Relaxed structures from a DFT study of an ordered alloy with Ge on 1 of 8 In sites in InP (F-43m); neutral In7GeP8 cell of symmetry F-43m, in tension along [111]

They can include metastable forms, forms that only their symmetry keeps from distorting, and reference structures, such as a clean host or a free molecule. Many lattices were held, and may come from another functional.

The crystal with its guest (In7GeP8), relaxed in r2SCAN with its tensile strain held at 1% and its other strains free:
{"group": "R3m", "cell": {"a": 8.295, "c": 20.579}, "sites": [["Ge", "3a", 0, 0, 0.9994], ["In", "3a", 0, 0, 0.4998], ["In", "9b", 0.0006, 0.5003, 0.4996], ["In", "9b", 0.1667, 0.3335, 0.3331], ["P", "3a", 0, 0, 0.3756], ["P", "3a", 0, 0, 0.8788], ["P", "9b", 0, 0.5, 0.8754], ["P", "9b", 0.1722, 0.3444, 0.7074]]}

The crystal with its guest (In7GeP8), relaxed in r2SCAN with its tensile strain held at 2.5% and its other strains free:
{"group": "R3m", "cell": {"a": 8.26, "c": 20.884}, "sites": [["Ge", "3a", 0, 0, 0.0011], ["In", "3a", 0, 0, 0.5004], ["In", "9b", 0.1668, 0.3337, 0.3341], ["In", "9b", 0.1671, 0.3342, 0.8342], ["P", "3a", 0, 0, 0.1213], ["P", "3a", 0, 0, 0.6237], ["P", "9b", 0.0116, 0.5058, 0.6253], ["P", "9b", 0.1668, 0.3335, 0.4575]]}

The crystal with its guest (In7GeP8), relaxed in r2SCAN with its tensile strain held at 5% and its other strains free:
{"group": "R3m", "cell": {"a": 8.209, "c": 21.394}, "sites": [["Ge", "3a", 0, 0, 0.9987], ["In", "3a", 0, 0, 0.4996], ["In", "9b", 0.0014, 0.5007, 0.9984], ["In", "9b", 0.0015, 0.5008, 0.4983], ["P", "3a", 0, 0, 0.3774], ["P", "3a", 0, 0, 0.8785], ["P", "9b", 0.0008, 0.5004, 0.8765], ["P", "9b", 0.1729, 0.3459, 0.7087]]}

The crystal with its guest (In7GeP8), relaxed in r2SCAN with its tensile strain held at 7.5% and its other strains free:
{"group": "R3m", "cell": {"a": 8.167, "c": 21.903}, "sites": [["Ge", "3a", 0, 0, 0.9989], ["In", "3a", 0, 0, 0.4995], ["In", "9b", 0.0019, 0.501, 0.4979], ["In", "9b", 0.0021, 0.5011, 0.9977], ["P", "3a", 0, 0, 0.378], ["P", "3a", 0, 0, 0.878], ["P", "9b", 0.0012, 0.5006, 0.877], ["P", "9b", 0.1732, 0.3465, 0.7092]]}

The crystal with its guest (In7GeP8), relaxed in r2SCAN with its tensile strain held at 10% and its other strains free:
{"group": "R3m", "cell": {"a": 8.132, "c": 22.413}, "sites": [["Ge", "3a", 0, 0, 0.0006], ["In", "3a", 0, 0, 0.5004], ["In", "9b", 0.1677, 0.3353, 0.8357], ["In", "9b", 0.1679, 0.3358, 0.3359], ["P", "3a", 0, 0, 0.1228], ["P", "3a", 0, 0, 0.6215], ["P", "9b", 0.0137, 0.5069, 0.6239], ["P", "9b", 0.1675, 0.3349, 0.456]]}

The crystal with its guest (In7GeP8), relaxed in r2SCAN with its tensile strain held at 12.5% and its other strains free:
{"group": "R3m", "cell": {"a": 8.106, "c": 22.922}, "sites": [["Ge", "3a", 0, 0, 0.9996], ["In", "3a", 0, 0, 0.5003], ["In", "9b", 0.1675, 0.335, 0.8358], ["In", "9b", 0.1683, 0.3366, 0.3363], ["P", "3a", 0, 0, 0.1239], ["P", "3a", 0, 0, 0.6215], ["P", "9b", 0.014, 0.507, 0.6238], ["P", "9b", 0.1675, 0.3351, 0.4557]]}

The crystal with its guest (In7GeP8), relaxed in r2SCAN with its tensile strain held at 15% and its other strains free:
{"group": "R3m", "cell": {"a": 8.091, "c": 23.431}, "sites": [["Ge", "3a", 0, 0, 0.0012], ["In", "3a", 0, 0, 0.5007], ["In", "9b", 0.0004, 0.5002, 0.4976], ["In", "9b", 0.004, 0.502, 0.9973], ["P", "3a", 0, 0, 0.3785], ["P", "3a", 0, 0, 0.8737], ["P", "9b", 0.0023, 0.5011, 0.8777], ["P", "9b", 0.1739, 0.3478, 0.7094]]}

The crystal with its guest (In7GeP8), relaxed in r2SCAN with its tensile strain held at 20% and its other strains free:
{"group": "R3m", "cell": {"a": 8.082, "c": 24.45}, "sites": [["Ge", "3a", 0, 0, 0.9974], ["In", "3a", 0, 0, 0.4921], ["In", "9b", 0.0026, 0.5013, 0.5032], ["In", "9b", 0.1697, 0.3393, 0.3342], ["P", "3a", 0, 0, 0.1336], ["P", "3a", 0, 0, 0.6222], ["P", "9b", 0.0156, 0.5078, 0.6251], ["P", "9b", 0.1699, 0.3397, 0.4557]]}

The crystal with its guest (In7GeP8), relaxed in r2SCAN with its tensile strain held at 17.5% and its other strains free:
{"group": "R3m", "cell": {"a": 8.083, "c": 23.941}, "sites": [["Ge", "3a", 0, 0, 0.002], ["In", "3a", 0, 0, 0.5038], ["In", "9b", 0.0052, 0.5026, 0.9978], ["In", "9b", 0.1672, 0.3343, 0.8306], ["P", "3a", 0, 0, 0.3783], ["P", "3a", 0, 0, 0.8703], ["P", "9b", 0.0041, 0.5021, 0.8778], ["P", "9b", 0.1741, 0.3482, 0.709]]}

The crystal with its guest (In7GeP8), relaxed in PBEsol with its tensile strain held at 1% and its other strains free:
{"group": "R3m", "cell": {"a": 8.254, "c": 20.482}, "sites": [["Ge", "3a", 0, 0, 0.0005], ["In", "3a", 0, 0, 0.5002], ["In", "9b", 0.0003, 0.5001, 0.0003], ["In", "9b", 0.167, 0.3341, 0.8338], ["P", "3a", 0, 0, 0.1209], ["P", "3a", 0, 0, 0.6244], ["P", "9b", 0, 0.5, 0.1246], ["P", "9b", 0.0112, 0.5056, 0.6259]]}

The crystal with its guest (In7GeP8), relaxed in PBEsol with its tensile strain held at 2.5% and its other strains free:
{"group": "R3m", "cell": {"a": 8.221, "c": 20.787}, "sites": [["Ge", "3a", 0, 0, 0.0012], ["In", "3a", 0, 0, 0.5004], ["In", "9b", 0.1668, 0.3336, 0.3342], ["In", "9b", 0.1671, 0.3343, 0.8343], ["P", "3a", 0, 0, 0.1209], ["P", "3a", 0, 0, 0.6237], ["P", "9b", 0.0117, 0.5059, 0.6254], ["P", "9b", 0.1668, 0.3336, 0.4575]]}

The crystal with its guest (In7GeP8), relaxed in PBEsol with its tensile strain held at 5% and its other strains free:
{"group": "R3m", "cell": {"a": 8.168, "c": 21.294}, "sites": [["Ge", "3a", 0, 0, 0.0014], ["In", "3a", 0, 0, 0.5007], ["In", "9b", 0.1672, 0.3345, 0.3351], ["In", "9b", 0.1675, 0.3351, 0.835], ["P", "3a", 0, 0, 0.1206], ["P", "3a", 0, 0, 0.6226], ["P", "9b", 0.0124, 0.5062, 0.6246], ["P", "9b", 0.167, 0.3341, 0.4569]]}

The crystal with its guest (In7GeP8), relaxed in PBEsol with its tensile strain held at 7.5% and its other strains free:
{"group": "R3m", "cell": {"a": 8.125, "c": 21.8}, "sites": [["Ge", "3a", 0, 0, 0.9987], ["In", "3a", 0, 0, 0.4992], ["In", "9b", 0.002, 0.501, 0.9975], ["In", "9b", 0.0023, 0.5011, 0.4979], ["P", "3a", 0, 0, 0.3781], ["P", "3a", 0, 0, 0.8794], ["P", "9b", 0.0012, 0.5006, 0.8769], ["P", "9b", 0.173, 0.3461, 0.7092]]}

The crystal with its guest (In7GeP8), relaxed in PBEsol with its tensile strain held at 10% and its other strains free:
{"group": "R3m", "cell": {"a": 8.088, "c": 22.307}, "sites": [["Ge", "3a", 0, 0, 0.9994], ["In", "3a", 0, 0, 0.499], ["In", "9b", 0.0025, 0.5013, 0.997], ["In", "9b", 0.0026, 0.5013, 0.4976], ["P", "3a", 0, 0, 0.3784], ["P", "3a", 0, 0, 0.8792], ["P", "9b", 0.0014, 0.5007, 0.8773], ["P", "9b", 0.1731, 0.3463, 0.7095]]}

The crystal with its guest (In7GeP8), relaxed in PBEsol with its tensile strain held at 12.5% and its other strains free:
{"group": "R3m", "cell": {"a": 8.06, "c": 22.814}, "sites": [["Ge", "3a", 0, 0, 0], ["In", "3a", 0, 0, 0.4989], ["In", "9b", 0.0025, 0.5012, 0.4976], ["In", "9b", 0.0031, 0.5015, 0.9966], ["P", "3a", 0, 0, 0.3784], ["P", "3a", 0, 0, 0.8784], ["P", "9b", 0.0015, 0.5007, 0.8776], ["P", "9b", 0.1733, 0.3466, 0.7096]]}

The crystal with its guest (In7GeP8), relaxed in PBEsol with its tensile strain held at 15% and its other strains free:
{"group": "R3m", "cell": {"a": 8.043, "c": 23.321}, "sites": [["Ge", "3a", 0, 0, 0.9995], ["In", "3a", 0, 0, 0.5002], ["In", "9b", 0.1674, 0.3348, 0.8356], ["In", "9b", 0.1685, 0.337, 0.3366], ["P", "3a", 0, 0, 0.1235], ["P", "3a", 0, 0, 0.6213], ["P", "9b", 0.0137, 0.5068, 0.624], ["P", "9b", 0.1676, 0.3351, 0.4556]]}

The crystal with its guest (In7GeP8), relaxed in PBEsol with its tensile strain held at 17.5% and its other strains free:
{"group": "R3m", "cell": {"a": 8.033, "c": 23.828}, "sites": [["Ge", "3a", 0, 0, 0.0012], ["In", "3a", 0, 0, 0.5013], ["In", "9b", 0.0046, 0.5023, 0.9971], ["In", "9b", 0.1667, 0.3335, 0.8311], ["P", "3a", 0, 0, 0.3788], ["P", "3a", 0, 0, 0.8738], ["P", "9b", 0.0026, 0.5013, 0.8778], ["P", "9b", 0.1738, 0.3476, 0.709]]}

The crystal with its guest (In7GeP8), relaxed in PBEsol with its tensile strain held at 20% and its other strains free:
{"group": "R3m", "cell": {"a": 8.033, "c": 24.335}, "sites": [["Ge", "3a", 0, 0, 0.002], ["In", "3a", 0, 0, 0.5037], ["In", "9b", 0.0056, 0.5028, 0.9979], ["In", "9b", 0.1679, 0.3357, 0.8313], ["P", "3a", 0, 0, 0.3784], ["P", "3a", 0, 0, 0.8698], ["P", "9b", 0.0038, 0.5019, 0.8778], ["P", "9b", 0.1741, 0.3482, 0.7083]]}

The crystal with its guest (In7GeP8), relaxed in PBEsol with its tensile strain held at 22.5% and its other strains free:
{"group": "R3m", "cell": {"a": 8.034, "c": 24.842}, "sites": [["Ge", "3a", 0, 0, 0.996], ["In", "3a", 0, 0, 0.48], ["In", "9b", 0.1667, 0.3334, 0.8377], ["In", "9b", 0.1708, 0.3416, 0.3363], ["P", "3a", 0, 0, 0.1331], ["P", "3a", 0, 0, 0.6262], ["P", "9b", 0.0131, 0.5065, 0.6259], ["P", "9b", 0.1739, 0.3477, 0.455]]}

The crystal with its guest (In7GeP8), relaxed in PBEsol with its tensile strain held at 18.5% and its other strains free:
{"group": "R3m", "cell": {"a": 8.03, "c": 24.031}, "sites": [["Ge", "3a", 0, 0, 0.0015], ["In", "3a", 0, 0, 0.5024], ["In", "9b", 0.005, 0.5025, 0.9974], ["In", "9b", 0.1671, 0.3342, 0.831], ["P", "3a", 0, 0, 0.3785], ["P", "3a", 0, 0, 0.8722], ["P", "9b", 0.0034, 0.5017, 0.8779], ["P", "9b", 0.1739, 0.3478, 0.7088]]}

The crystal with its guest (In7GeP8), relaxed in RPBE with its tensile strain held at 1% and its other strains free:
{"group": "R3m", "cell": {"a": 8.458, "c": 20.976}, "sites": [["Ge", "3a", 0, 0, 0.9996], ["In", "3a", 0, 0, 0.4998], ["In", "9b", 0, 0.5, 0.9997], ["In", "9b", 0.0002, 0.5001, 0.4997], ["P", "3a", 0, 0, 0.3754], ["P", "3a", 0, 0, 0.8787], ["P", "9b", 0.1667, 0.3335, 0.2086], ["P", "9b", 0.1718, 0.3435, 0.7075]]}

The crystal with its guest (In7GeP8), relaxed in RPBE with its tensile strain held at 2.5% and its other strains free:
{"group": "R3m", "cell": {"a": 8.426, "c": 21.287}, "sites": [["Ge", "3a", 0, 0, 0.0009], ["In", "3a", 0, 0, 0.5004], ["In", "9b", 0.1669, 0.3338, 0.3341], ["In", "9b", 0.1669, 0.3339, 0.834], ["P", "3a", 0, 0, 0.1214], ["P", "3a", 0, 0, 0.6239], ["P", "9b", 0.0108, 0.5054, 0.6253], ["P", "9b", 0.1667, 0.3334, 0.4576]]}

The crystal with its guest (In7GeP8), relaxed in RPBE with its tensile strain held at 5% and its other strains free:
{"group": "R3m", "cell": {"a": 8.379, "c": 21.806}, "sites": [["Ge", "3a", 0, 0, 0.0011], ["In", "3a", 0, 0, 0.5004], ["In", "9b", 0.1672, 0.3343, 0.8346], ["In", "9b", 0.1674, 0.3347, 0.3348], ["P", "3a", 0, 0, 0.1217], ["P", "3a", 0, 0, 0.623], ["P", "9b", 0.012, 0.506, 0.6248], ["P", "9b", 0.1669, 0.3338, 0.457]]}

The crystal with its guest (In7GeP8), relaxed in RPBE with its tensile strain held at 7.5% and its other strains free:
{"group": "R3m", "cell": {"a": 8.341, "c": 22.326}, "sites": [["Ge", "3a", 0, 0, 0.999], ["In", "3a", 0, 0, 0.4996], ["In", "9b", 0.0012, 0.5006, 0.4984], ["In", "9b", 0.0022, 0.5011, 0.998], ["P", "3a", 0, 0, 0.3775], ["P", "3a", 0, 0, 0.8777], ["P", "9b", 0.0009, 0.5004, 0.8767], ["P", "9b", 0.173, 0.346, 0.7089]]}

The crystal with its guest (In7GeP8), relaxed in RPBE with its tensile strain held at 10% and its other strains free:
{"group": "R3m", "cell": {"a": 8.312, "c": 22.845}, "sites": [["Ge", "3a", 0, 0, 0.9997], ["In", "3a", 0, 0, 0.4996], ["In", "9b", 0.0014, 0.5007, 0.4983], ["In", "9b", 0.0026, 0.5013, 0.9977], ["P", "3a", 0, 0, 0.3776], ["P", "3a", 0, 0, 0.877], ["P", "9b", 0.0011, 0.5005, 0.8769], ["P", "9b", 0.1733, 0.3465, 0.7091]]}

The crystal with its guest (In7GeP8), relaxed in RPBE with its tensile strain held at 12.5% and its other strains free:
{"group": "R3m", "cell": {"a": 8.291, "c": 23.364}, "sites": [["Ge", "3a", 0, 0, 0.0001], ["In", "3a", 0, 0, 0.5004], ["In", "9b", 0.0007, 0.5003, 0.4984], ["In", "9b", 0.0032, 0.5016, 0.9977], ["P", "3a", 0, 0, 0.3779], ["P", "3a", 0, 0, 0.8752], ["P", "9b", 0.0014, 0.5007, 0.8771], ["P", "9b", 0.1736, 0.3473, 0.709]]}

The crystal with its guest (In7GeP8), relaxed in RPBE with its tensile strain held at 15% and its other strains free:
{"group": "R3m", "cell": {"a": 8.278, "c": 23.883}, "sites": [["Ge", "3a", 0, 0, 0.9993], ["In", "3a", 0, 0, 0.4983], ["In", "9b", 0.0004, 0.5002, 0.5015], ["In", "9b", 0.1686, 0.3373, 0.3352], ["P", "3a", 0, 0, 0.1272], ["P", "3a", 0, 0, 0.6222], ["P", "9b", 0.0147, 0.5073, 0.6247], ["P", "9b", 0.1677, 0.3354, 0.4563]]}

The crystal with its guest (In7GeP8), relaxed in RPBE with its tensile strain held at 17.5% and its other strains free:
{"group": "R3m", "cell": {"a": 8.275, "c": 24.403}, "sites": [["Ge", "3a", 0, 0, 0.9984], ["In", "3a", 0, 0, 0.4961], ["In", "9b", 0.0016, 0.5008, 0.5013], ["In", "9b", 0.169, 0.3379, 0.3344], ["P", "3a", 0, 0, 0.1302], ["P", "3a", 0, 0, 0.6228], ["P", "9b", 0.0152, 0.5076, 0.6253], ["P", "9b", 0.1682, 0.3364, 0.4565]]}

The crystal with its guest (In7GeP8), relaxed in RPBE with its tensile strain held at 20% and its other strains free:
{"group": "R3m", "cell": {"a": 8.281, "c": 24.922}, "sites": [["Ge", "3a", 0, 0, 0.0015], ["In", "3a", 0, 0, 0.5109], ["In", "9b", 0.0053, 0.5026, 0.0005], ["In", "9b", 0.1675, 0.335, 0.8313], ["P", "3a", 0, 0, 0.3752], ["P", "3a", 0, 0, 0.8667], ["P", "9b", 0.0071, 0.5036, 0.876], ["P", "9b", 0.1746, 0.3493, 0.7074]]}

The crystal with its guest (In7GeP8), relaxed in RPBE with its tensile strain held at 18.75% and its other strains free:
{"group": "R3m", "cell": {"a": 8.276, "c": 24.662}, "sites": [["Ge", "3a", 0, 0, 0.9985], ["In", "3a", 0, 0, 0.4929], ["In", "9b", 0.0018, 0.5009, 0.5017], ["In", "9b", 0.1692, 0.3383, 0.3337], ["P", "3a", 0, 0, 0.1319], ["P", "3a", 0, 0, 0.6236], ["P", "9b", 0.0156, 0.5078, 0.6255], ["P", "9b", 0.1691, 0.3382, 0.4568]]}

The crystal with its guest (In7GeP8), relaxed in RPBE with its tensile strain held at 16.28% and its other strains free:
{"group": "R3m", "cell": {"a": 8.277, "c": 24.149}, "sites": [["Ge", "3a", 0, 0, 0.9989], ["In", "3a", 0, 0, 0.4962], ["In", "9b", 0.0006, 0.5003, 0.5018], ["In", "9b", 0.169, 0.338, 0.3347], ["P", "3a", 0, 0, 0.1287], ["P", "3a", 0, 0, 0.6226], ["P", "9b", 0.015, 0.5075, 0.6249], ["P", "9b", 0.1684, 0.3367, 0.4564]]}
